Calculated properties

Calculations on PdAsH (Imma, #74) with linear response in PBEsol yield an EPC constant λ of 0.75.
With linear response in PBEsol, we obtain for ThAg₂ (P6/mmm, #191) an EPC constant λ of 0.28.
With linear response in PBEsol, we obtain for Ca₂TaWN₄ (P6̄m2, #187) an EPC constant λ of 0.72.
Calculations on L11 PtAg with linear response in PBEsol yield an EPC constant λ of 0.19.
With linear response in PBEsol, we obtain for LaSb₃ (Pm3̄m, #221) an EPC constant λ of 1.07.
Calculations on LaGaSb₂ (C222₁, #20) with linear response in PBEsol yield an EPC constant λ of 0.34.
With linear response in PBEsol, we obtain for 1T-TiTe₂ an EPC constant λ of 0.36.
With linear response in r²SCAN, we obtain for Li2RhIn (F-43m) an EPC constant λ of 0.27.
Calculations on YRhSn (P-62m) with linear response in PBEsol yield an EPC constant λ of 0.56.
Calculations on La2C2S (C2/m) with linear response in PBEsol yield an EPC constant λ of 0.62.
With linear response in PBEsol, we obtain for RaBa (Fd-3m) an EPC constant λ of 0.28.
With linear response in r²SCAN, we obtain for TiBe₂B₂ (P3̄m1, #164) an EPC constant λ of 0.58.